Computed values

Formula  Space group  System  Theory  Remark  Result  observed
ZnBe3S2Se2  R3m  -  DFT-PBEsol  -  hole effective mass mh* harmonically averaged over directions 0.428 m₀; G_VRH 47.65 GPa; Hill-averaged Young's modulus 119.6 GPa; elastic constant C11 147.6 GPa; elastic constant C12 46.86 GPa  -
C2BiO3  C2/m  -2.4% biaxial strain in the (100) plane  TPSSh  -  calculated min. direct gap 3.433 eV  -
scandium titanium boride (ScTi2B6)  P6/mmm  -  DFT-r2SCAN  -  phonon contribution to the basal-plane electrical resistivity at 300 K 6.235 uOhm cm; phonon resistivity ρph parallel to c at T = 300 K 7.835 uOhm cm; EPC constant λ 0.204; electron MFP at 300 K 21.14 nm  -
ordered Cs2S0.5Se0.5  P4/mmm  -  MS-B86bl  -  effective mass of electrons 0.38 m₀  -
beryllium cadmium mercury telluride (BeCdHgTe3)  Cm  -  PBEsol+D3  -  effective mass of electrons 0.07 m₀  -
ZrNbO4F  P2221  -  DFT-PBEsol  doubtful  effective mass of electrons 1.70 m₀  -
intermetallic HfCrAg  P4/nmm  -  HSE03  -  DOS near EF (about ±0.2 eV) 0.435 states/eV per atom  -
AuGaS2  R-3m  -  DFT-PBEsol  doubtful  lattice thermal conductivity at 300 K, averaged over x, y and z 5.671 W/m-K; c-axis phonon thermal conductivity κph at T = 300 K 9.153 W/m-K; mean κ_lat of the monoisotopic crystal at T = 300 K 5.694 W/m-K  -
luzonite-type In0.25Ga0.75P  -  -  WC  -  mean atomic volume 21.5 Å^3/atom  -
intermetallic MgPd3Ni2  P-3m1  -  EAM (force field)  -  elastic constant C44 16.06 GPa; Poisson's ratio from the Hill-averaged bulk and shear moduli 0.413; aggregate compressional wave velocity VP 4.343 km s⁻¹; polycrystalline transverse sound velocity 1.675 km s⁻¹; elastic Debye temperature θD 229.1 K  -
intermetallic YAu5  F-43m  -  AM05+U  -  DOS near EF (about ±0.2 eV) 0.499 states/eV per atom  -
cesium barium tin telluride (Cs2BaSn2Te4)  C2/m  -  MACE-MPA-0 (machine-learned potential)  -  minimum optical phonon frequency ω_min at the Γ point (imaginary modes negative) 24.74 cm⁻¹  -
intermetallic TiCu2Ir  Fm-3m  -  DFT-HSE06  -  E_form -0.11 eV atom⁻¹  -
intermetallic TiAg  Pmma  +2.4% biaxial strain in the (010) plane, other dimensions held  DFT-PBEsol  -  calculated energy gap 0.00 eV  -
gold aluminum sulfide (AuAlS2)  P2/c  -  DFT-HSE06  -  cell length a 6.955 angstrom; unit-cell edge length b 3.550 angstrom; lattice parameter c 6.151 angstrom; calculated density 6.354 g/cm³; average nearest-neighbor distance 2.345 angstrom; conventional-cell β 97.45 degrees  -
intermetallic ZrAuAl  P6_3mc  -  DFT-r2SCAN  -  calculated density 9.296 g/cm³; average nearest-neighbor distance 2.681 angstrom; cell length a 4.405 angstrom; lattice parameter c 6.701 angstrom; Al-site bond length averaged over the 10 nearest neighbours 2.889 angstrom  -
yttrium monoaluminate (YAlO3)  P3m1  -2% biaxial strain in the (0001) plane  HSE06+BSE  -  589 nm refractive index with excitonic contributions included 2.000  unstrained YAlO3 (Pnma): refractive index 1.97 (mean index)
WMo3  Immm  -  PET-MAD-S 1.6 (machine-learned potential)  -  mean atomic volume 15.9 Å^3/atom  -
bismuth indium fluoride (BiInF4)  C2/c  -  DFT-HSE06  without LO-TO splitting  ω_max(Γ) 488 cm⁻¹  -
TiPb2SiO6  P4/mmm  -  WC  doubtful  effective mass of electrons 0.59 m₀  -
molybdenum nitride (Mo3N2)  R-3m  -  PBEsol+DMFT  -  calculated energy gap 0.00 eV  -
intermetallic ZrTiV4Mo6  C2/m  -  PET-OMat-S (machine-learned potential)  without LO-TO splitting  ω_max(Γ) 274 cm⁻¹  -
rock-salt BaTe  Fm-3m  -0.75% biaxial strain in the (001) plane  DFT-PBEsol  -  strain energy per atom 1.536 meV atom⁻¹; direction-averaged in-plane stress σip (positive for tension) -0.676 GPa  -
Co4RuWSi4  Cmmm  -  DFT-r2SCAN  doubtful: the cell and its end members may not have kept one structure  energy of mixing ΔE_mix (reference states: Co2WSi2 and Co2RuSi2, both in space group I4/mmm) 14.97 meV atom⁻¹  -